DFT results

[PBEsol] tetragonal ordered Sn₀.₅Ge₀.₂₅Si₀.₂₅ (P-4m2) (remark: doubtful): single-crystal elastic constant C44 = 37.43 GPa, ν_H = 0.277, theoretical Vickers hardness (H_v, empirical model) = 4.528 GPa, longitudinal wave velocity of the polycrystalline aggregate = 4.382 km s⁻¹, transverse acoustic velocity v_T in polycrystalline form = 2.434 km s⁻¹, elastic Debye temperature θ_D = 266.6 K
[rSCAN] trigonal Ge₃Ta₅C₅Sn₃ (P3m1) (remark: doubtful: it includes the strain energy of another functional's geometry): heat of formation = 0.44 eV/atom
[PBE] rhombohedral Bi (R-3m) (remark: doubtful): electronic DOS in a window of about ±0.2 eV centered on the Fermi energy = 0.056 states/eV per atom, energy per atom referenced to the Pm-3m structure = -56.20 meV per atom
[PBE] Ti4CoAl7 (Pmmm) (remark: not the ground state): heat of formation = -0.41 eV/atom
[PBE+D3(BJ)] Ta2Mo2Se7Te (P3m1): electronic DOS in a window of about ±0.4 eV centered on the Fermi energy = 0.365 states/eV per atom, G_H = 31.62 GPa, Hill Young's modulus E_H = 78.99 GPa, single-crystal elastic constant C11 = 163.1 GPa, single-crystal elastic constant C12 = 45.46 GPa, single-crystal elastic constant C13 = 12.36 GPa
[PBEsol+D3(BJ)] trigonal MgCdPI (P3m1): V/N = 28.5 Å³/atom
[HSE06@PBE] monoclinic ordered Al₀.₅Ga₀.₅P₀.₆₂₅As₀.₃₇₅ (Cm): calculated band gap = 1.98 eV
[MACE-MPA-0 (machine-learned potential)] CoCu (P63/mmc): V/N = 11.5 Å³/atom